AMSET without the carriers' screening of phonons (r²SCAN's bands fitted to HSE06's, with spin-orbit coupling) run on tetragonal NaInSb₂ (space group P4̄2₁m, no. 113), temperature: 600, bands: hse06, carriers: electrons, doping: 19 finished: AMSET-calculated electron mobility μ_e at 600 K = 127 cm2/V·s, second-best-axis μ_n at 600 K computed with AMSET = 102 cm2/V·s, relative contribution of polar optical phonons to electron scattering in the pure crystal at 600 K = 95 %, Fröhlich scattering rate for electrons in the pristine material at 600 K = 40.9 per ps, μ_e (n = 10¹⁹ cm⁻³, 600 K, AMSET) = 104 cm2/V·s, AMSET n-type conductivity at 600 K for n = 10¹⁹ cm⁻³ = 167 S/cm
r2SCAN run on skutterudite PrOs₄P₁₂ finished: shear modulus = 121 GPa, E = 299 GPa
r²SCAN, from the optical spectrum run on monoclinic TaSe₃ (space group P2₁/m, no. 11), wavelength: 633, thickness: 10 finished: plasma frequency of the conduction electrons = 2.04 eV
GW (G₀W₀@r²SCAN) run on hexagonal AlP (space group P6₃mc, no. 186) finished: calculated bandgap energy = 3.0 eV [experimental value: AlP (phase not stated): band gap 2.45 eV (approximate)]